## hydroxylated wurtzite ZnO(0001), with 5.6 bridging OH per nm², surface Zn atom (bonded to 4 O; 1.3 Å below the adsorbate-free surface's top heavy atom; one of 2 alike) beside intact adsorbed H2O, coverage 0.92 per nm²
r2SCAN on r2SCAN+rVV10 geometries results
remark: the slab has an unscreened polarization field; a bond of the surface opens
ground-state partial charge on Zn from Bader analysis: 1.29 e
Zn Bader charge (core-hole state, incl. hole charge): 1.85 e
highest minus lowest initial-state Zn 2p3/2 core-level shift (CLS) among like atoms: 0.08 eV

## a-GaZnO (Ga:Zn = 1:1), O atom (bonded to 3 Ga; 3.05 Å from the defect) at an O vacancy (charge 0; the missing O was bonded to 2 Ga and 1 Zn; nearest metals Ga at 1.6 Å, Zn at 1.7 Å, Ga at 2.8 Å, Zn at 3.0 Å and Ga at 3.2 Å)
r²SCAN results
remark: such values missed their lab check; a learned potential made the glass
C_Q (e²qQ/h) of ¹⁷O: 5.07 MHz
EFG asymmetry parameter η: 0.40

## monoclinic HfO2 in P21/c, N on O's site next to a vacancy of O, on the O site with 4 Hf neighbours at a mean 2.20 Å and the O site with 3 Hf neighbours at a mean 2.08 Å, net spin 1 μB at charge 0 and 0 μB at charge -1, in a metastable form at charge -1
r2SCAN + one-dimensional multiphonon theory with HSE06 coupling results
remark: such values missed their lab check badly, and real capture can be far faster
electron trapping cross-section at 300 K, direct multiphonon mechanism, trap charge 0 before capture: 5e-16 cm²

## monoclinic ZrO2 in P21/c, N on O's site next to N on O's site, charge +1, at a 3-fold site of O, C1 symmetry, local vibrational mode: the only one, mainly a stretch of N-N
r²SCAN results
remark: its lab check passed, but had no case like this
change in harmonic vibrational wavenumber upon ¹⁵N labeling of both ¹⁴N atoms in the defect: -38.3 cm^-1

## polar-oriented GaN with Si3N4 overlayers, Ga atom (bonded to 3 N at 1.92 to 1.93 Å; 2.0 Å from the defect's centre; 5.9 Å into the GaN from the interface at the Ga face (0001) of GaN) at an N vacancy (charge +1; 6.0 Å into the GaN from the interface at the N face (000-1) of GaN) in a stack
HSE06 ΔSCF results
remark: atoms' shifts narrowly missed their lab check; one small model of the interface
Ga 2p CLS vs. the mean BE in the defect-free GaN interior: 0.65 eV

## Cu substituting for Co at the Σ3 (112)[1-10] symmetric tilt grain boundary in fluorite CoSi2, 0.96 solute atoms per nm²
r²SCAN results
d_min(Cu-Si): 2.31 Å
d_min(Cu-Co): 2.41 Å
Bader charge qB of the Cu impurity: -0.65 e
normal expansion relative to the clean grain boundary: 0.02 Å

## Al(CH3)ClI(ads) → Al(CH3)I(ads) + Cl(ads) on Al-terminated D023-ZrAl3(110)
rev-vdW-DF2 results
remark: this method missed its lab check
Ea from the adsorbed reactant: 0.11 eV
transition-state energy relative to the gas-phase reactant: -1.90 eV

## amorphous indium tin oxide (In:Sn = 5:1 in atomic ratio) with interstitial hydrogen, mean value over the sites
DD-PBE0 results
remark: a learned potential made the glass; not checked against measurements; some of its traps are shallow in r2SCAN, and may ionise in a larger cell
(-1/+1) charge transition level below the CBM: -0.94 eV
energy separation EC − ET for the +1/-1 transition, each charge state having made any downhill hop: -0.93 eV